DFT results

Compound, Space group, Method, Electron λ_mfp(300 K) [nm]
NaAuZn, P4/nmm, "phonons alone in PBEsol, at 300 K", 11.0
YbZn2, Imma, "phonons alone in PBEsol, at 300 K", 6.0
L12 LuPd3, -, "phonons alone in PBEsol, at 300 K", 17.0
ThIrAu, I4/mmm, "phonons alone in PBEsol, at 300 K", 20.9
LiIr, P-6m2, "phonons alone in PBEsol, at 300 K", 8.7
YZnGa, P-6m2, "phonons alone in PBEsol, at 300 K", 23.8
TaMo, P4/nmm, "phonons alone in PBEsol, at 300 K", 13.0
TiCoAl5, P4/mmm, "phonons alone in PBEsol, at 300 K", 12.7
KSc3Bi2Te2, R-3m, "phonons alone in PBEsol, at 300 K", 13.6
ThAuSi, P-6m2, "phonons alone in PBEsol, at 300 K", 2.1
LaCeSi4, P6/mmm, "phonons alone in PBEsol, at 300 K", 4.7
Sc3Be2Si2As, R-3m, "phonons alone in PBEsol, at 300 K", 10.1